Simulation summary

At the GGA-PBEsol level, Cl6 Cs2 Hg1 Pb1 [#123] (P4/mmm configuration, 33% heteroatomic pairs) shows a volume of 32 Å³/atom.
At the LDA level, Cu5 Ni1 Pt4 [#123] shows a density of states within about 0.2 eV of the Fermi level of 1.067 states/eV per atom, a spin polarisation near the Fermi level of -18.18 % and a largest spin moment on one atom of 0.279 μB.
At the HSEsol level, cobaltite (CoAsS) shows a calculated band gap of 1.7 eV. Experimentally, it has a band gap of 0.5 eV (cobaltite).
According to LDA, CaWO4 [I41/a] (remark: doubtful: it includes the strain energy of another functional's geometry) has a formation energy of -3.0 eV/atom. Experiment gives it a formation enthalpy of -1623 kJ/mol (298 K).